Calculated properties

At the r²SCAN level, Ca2Pb3O8 (C2/m) shows a shear modulus μ of 38 GPa and a modulus of elasticity of 101 GPa. According to r²SCAN, AlTaB4 (P6/mmm, #191) has a shear modulus μ of 186 GPa and a modulus of elasticity of 443 GPa. According to r2SCAN+rVV10, Cd2HgF6 (P-6, #174) has a shear modulus μ of 35 GPa and a modulus of elasticity of 96 GPa. According to r²SCAN, AlWP3O12 (R-3, #148) has a shear modulus μ of 53 GPa and a modulus of elasticity of 126 GPa. At the r²SCAN level, NiIn3 (P42/mnm) shows a shear modulus μ of 23 GPa and a modulus of elasticity of 62 GPa. At the r²SCAN level, ordered TiGe0.5Si0.5 (P2_1/m, #11) shows a shear modulus μ of 91 GPa and a modulus of elasticity of 227 GPa. According to r²SCAN, B10O9N4 (P-6, #174) has a shear modulus μ of 38 GPa and a modulus of elasticity of 90 GPa. At the r²SCAN level, ZnCdSi2As4 (I-4, #82) shows a shear modulus μ of 41 GPa and a modulus of elasticity of 103 GPa. At the r²SCAN level, Zr6Sc6Sr2BaSb6S3 (Pmmn, #59) shows a shear modulus μ of 39 GPa and a modulus of elasticity of 98 GPa. At the r²SCAN level, W4TiC5 (Amm2, #38) shows a shear modulus μ of 230 GPa and a modulus of elasticity of 567 GPa. According to r²SCAN, SnTiNi2 (P4/mmm, #123) has a shear modulus μ of 44 GPa and a modulus of elasticity of 120 GPa. According to r2SCAN+rVV10, NaBa6NbB6O18 (R-3, #148) has a shear modulus μ of 36 GPa and a modulus of elasticity of 92 GPa. According to r2SCAN+rVV10, Ir2CsSi2 (I4/mmm, #139) has a shear modulus μ of 35 GPa and a modulus of elasticity of 86 GPa. According to r²SCAN, alpha-sodium metaaluminate (R-3m, #166) has a shear modulus μ of 109 GPa and a modulus of elasticity of 266 GPa. According to r²SCAN, FeBi3Sr2O12 (P-1, #2) has a shear modulus μ of 58 GPa and a modulus of elasticity of 149 GPa. According to r²SCAN, Al7ZnCo8 (Pm-3m, #221) has a shear modulus μ of 127 GPa and a modulus of elasticity of 303 GPa.